DFT results

Q: What does harmonic transition-state theory on rev-vdW-DF2 give for the bond-breaking step NH₃* → NH₂* + H* on fluorine-precovered molybdenum (110), 7.1 F nm⁻² (in-plane cell area 1.12 nm²) (remark: this method missed its lab check on clean surfaces' barriers; the barrier may be too high, as the path starts above the reactants' lowest state; the layer rearranges into a higher form than its reference, and a lower one may exist; any barrier to entering the layer is left out)?
A: The log10 of the reaction probability per collision from the gas (300 °C, if the layer doesn't block it) is -1.8.